Computed values

RPA@r²SCAN gives WHf6Si (Pm-3, no. 200) an energy of formation of 0.04 eV/atom.